MnFeB₈ in P2/m, No. 10
functional: GGA-PBEsol
mean bond length between the Mn site and its 12 nearest neighbours: 2.135 angstrom